First-principles data

Task: estimate the transition-state theory on HSE06-D3(BJ)//r²SCAN+rVV10 with a ωB97M-V cluster correction result for the reaction In-O-H* + SiH3(NiPr2) → In-O-SiH3* + HNiPr2 (next cycle's ligand exchange; following O-H* + InMe3 → O-InMe2* + CH4 and then O-InMe2* + H2O → O-InMe(OH)* + CH4 and then O-InMe(OH)* + H2O → O-In(OH)2* + CH4; the grafted In is bonded to one O and one OH of the surface) on (101) surface of α-cristobalite SiO2 with 4.9 Q³ silanols per nm² (slab area 1.63 nm² per cell) (remark: r2SCAN+rVV10 missed its lab check on barriers; a barrierless path may exist; a lower path may exist; the starting surface has a lower form).
Answer: log_10 k(100 °C) for barrier crossing by the adsorbed reactant (k in s⁻¹) 11.5, log_10 k(200 °C) for barrier crossing by the adsorbed reactant (k in s⁻¹) 11.7, log_10 k(300 °C) for barrier crossing by the adsorbed reactant (k in s⁻¹) 11.8 and log_10 k(400 °C) for barrier crossing by the adsorbed reactant (k in s⁻¹) 12.0

Task: estimate the transition-state theory on HSE06-D3(BJ)//r²SCAN+rVV10 with a ωB97M-V cluster correction result for the reaction C3H7* → H* + C3H6(g) (β-hydride elimination; the group's β H atom goes to the Si atom that bore the alkyl) at the two atoms of one dimer (Si-C3H7 and Si-H) on otherwise H-terminated Si(001)-(2×1) (slab area 2.36 nm² per cell) (remark: not checked against measurements).
Answer: log_10 of the elementary rate constant k in s⁻¹ for passage over the barrier at T = 400 °C -10.9, log_10 of the elementary rate constant k in s⁻¹ for passage over the barrier at T = 600 °C -5.3, log_10 of the elementary rate constant k in s⁻¹ for passage over the barrier at T = 800 °C -1.7 and log_10 of the elementary rate constant k in s⁻¹ for passage over the barrier at T = 1000 °C 0.8

Q: What does transition-state theory on r²SCAN+rVV10 give for the reaction GeH3C4H9(g) → GeH2C4H9* + H* (dissociative adsorption) at the two atoms of one dimer (bare Ge and bare Ge) on clean Ge(001)-2×1 (2.56 nm² cell) (remark: this method missed its lab check on barriers)?
A: The base-10 logarithm of the rate constant (s⁻¹) at 300 °C, with the adsorbed state as the initial state is 7.2, the base-10 logarithm of the rate constant (s⁻¹) at 400 °C, with the adsorbed state as the initial state is 8.0 and the base-10 logarithm of the rate constant (s⁻¹) at 500 °C, with the adsorbed state as the initial state is 8.5.